formula, case, functional, "ETS(covered) − ETS(clean), both relative to the gas phase [eV]"
the reaction Rh(MeCp)(chd)* → Rh(cyclo[CH2CHCHCHCHCH])(MeCp)* + H* on Rh(111) precovered with 10.2 H per nm², "1.57 nm² cell, chd: 1,3-cyclohexadiene", RPBE//rev-vdW-DF2, 0.20